Calculated properties

We ran DFT-r2SCAN on Na on Cd's site at the Te core of the Frank partial of interstitial type in cubic CdTe (#216) (1/3⟨111⟩ partial dislocation, line along ⟨110⟩, fault in the (111) plane, core configuration of lowest energy found, periodic images of the defect 18.5 Å apart along the line) and found that its d$_{min}$(Na–X) in bulk, X = any neighboring atom, charge state -1 is 2.95 Å and its Löwdin atomic charge on Na in the bulk (q = -1) is 0.60 e.